Computed values

Calculations on MnPt14W (P4/mmm) with r2SCAN yield a computed VBM–CBM gap of 0.00 eV.
Calculations on Ga2Gd3Ni6 (Im-3m) with r2SCAN yield a Ni quadrupolar coupling magnitude of 10.9 MHz, a highest-frequency Ni NQR line of 5.47 MHz, a V_zz(Ga) of 5.65 ×10²¹ V/m², an asymmetry parameter of the electric field gradient at Ga of 0.00, a Ga quadrupolar coupling magnitude of 23.3 MHz and a highest-frequency Ga NQR line of 11.7 MHz.
Calculations on germylrubidium (RbGeH3) (P21/m) with r²SCAN + spin-orbit coupling yield a VB spin splitting of 0.00 meV, an α (VB spin splitting) of 0.00 eV Å, a magnitude of the conduction-band spin splitting of 0.00 meV and a conduction-band spin-splitting coefficient α of 0.00 eV Å.
With r2SCAN, we obtain for Ce6GeMg23 (Fm-3m) a V_zz(Ge) of 0.01 ×10²¹ V/m².
Calculations on Al8LaSr3 (R3m) with r2SCAN yield a free-carrier plasma frequency of 4.02 eV, a root-mean-square Fermi velocity of 6.00 ×10⁵ m/s, an interconnect figure of merit ρλ of 18.9 ×10⁻¹⁶ Ω m², a minimum plasma energy ħω_p of 3.66 eV, a largest principal value of ω_p of 4.19 eV and a figure of merit ρλ along the optimal transport axis of 17.4 ×10⁻¹⁶ Ω m².
Calculations on ZrP2 (P4/nmm) with r2SCAN yield a free-carrier plasma frequency of 5.17 eV, a root-mean-square Fermi velocity of 7.46 ×10⁵ m/s, an interconnect figure of merit ρλ of 15.2 ×10⁻¹⁶ Ω m², a minimum plasma energy ħω_p of 2.09 eV, a largest principal value of ω_p of 6.16 eV and a figure of merit ρλ along the optimal transport axis of 11.0 ×10⁻¹⁶ Ω m².
Calculations on GaPd2Y3 (P4/mmm) with r2SCAN (remark: metallic, and in good metals electrons carry most of the heat) yield a Wiedemann–Franz electronic thermal conductivity at 300 K of 32 W/m-K, a K/G of 2.52, a speed of longitudinal sound waves of 4.35 km s⁻¹, a shear sound velocity of 2.22 km s⁻¹, a v_m of 2.48 km s⁻¹, a θ_D of 264 K and a lower limit of lattice thermal conductivity of 0.62 W/m-K.
Calculations on MgPt2Sn2 (C2/m) with r2SCAN yield an imaginary dielectric function ε_2 (interband only) at 0.5 eV of 23, an imaginary dielectric function ε_2 (interband only) at 0.75 eV of 17, an imaginary dielectric function ε_2 (interband only) at 1 eV of 18, an imaginary dielectric function ε_2 (interband only) at 1.25 eV of 23, an imaginary dielectric function ε_2 (interband only) at 1.5 eV of 25 and an imaginary dielectric function ε_2 (interband only) at 2 eV of 17.
With r2SCAN, we obtain for AgAl4La2Pd3 (P-4m2) a stiffness coefficient c11 of 147 GPa, a stiffness coefficient c12 of 58.7 GPa, a stiffness coefficient c13 of 88.7 GPa, a stiffness coefficient c33 of 123 GPa, a stiffness coefficient c44 of 30.3 GPa and a stiffness coefficient c66 of 4.9 GPa.
With r²SCAN+rVV10, we obtain for N2TeS2 (C2/m) a stiffness coefficient c11 of 67.8 GPa, a stiffness coefficient c12 of 16.6 GPa, a stiffness coefficient c13 of 4.5 GPa, a stiffness coefficient c22 of 67.0 GPa, a stiffness coefficient c23 of 4.9 GPa and a stiffness coefficient c33 of 12.9 GPa.
With r2SCAN, we obtain for Sr2PtAg (P4/mmm) a maximum ρλ over the transport axes of 16.0 ×10⁻¹⁶ Ω m².
Calculations on Ta2Ni2Rh (P4/mbm) with r2SCAN yield a free-carrier plasma frequency of 3.35 eV, a root-mean-square Fermi velocity of 4.25 ×10⁵ m/s, an interconnect figure of merit ρλ of 18.9 ×10⁻¹⁶ Ω m², a minimum plasma energy ħω_p of 2.51 eV, a largest principal value of ω_p of 4.60 eV and a figure of merit ρλ along the optimal transport axis of 10.1 ×10⁻¹⁶ Ω m².
With HSE06, we obtain for CoN3Sr (Cmcm) a computed VBM–CBM gap of 0.00 eV.
With r²SCAN+rVV10 shifted to the HSE06 gap, we obtain for RbK4Cl5 (C2/m) an absorption threshold for vertical transitions at α = 1 μm⁻¹ of 6.54 eV, a computed blueshift of the absorption onset from the bandgap of 0.01 eV, an absorption threshold for vertical transitions at α = 10 μm⁻¹ of 7.27 eV, a direct optical absorption coefficient α at λ = 589 nm of 0.00 per μm and an ideal PCE at 0.5 μm absorber thickness (direct transitions only) of 0.0 %.
Calculations on ClCuF (Pmmn) with r²SCAN+rVV10 yield a magnetic moment of 0.00 Bohr magnetons per atom.
With r²SCAN shifted to the HSE06 gap, we obtain for AlCa2ScSe5 (Cmc21) a zero-frequency electronic refractive index of 2.48, a high-frequency dielectric constant ε_∞ of 6.15, a refractive index at a wavelength of 589 nm of 2.65, a Δn (long-wavelength limit) of 0.026, a birefringence value (Δn) at λ = 589 nm of 0.054 and an absorption threshold for vertical transitions at α = 1 μm⁻¹ of 2.83 eV.